Calculations on HgBeS2 (I-42d) with BSE on r²SCAN yield a Be K-edge linear dichroism of 3.88 Mb and a BSE depth of the lowest-energy Be K-edge XAS peak below the CBM of -2.0 eV.

Calculations on Tc2Ge (I4/mmm) with r2SCAN yield an Allen-Dynes logarithmic average frequency ω_ln calculated with the r2SCAN functional of 19.9 meV, a clean-limit London penetration depth (r2SCAN) of 44 nm, a ξ_clean (r²SCAN) of 189 nm, a r2SCAN superconducting gap anisotropy on the Fermi surface of 51 % and a λ_ep⟨(ħω)²⟩ with the r²SCAN functional of 273 meV².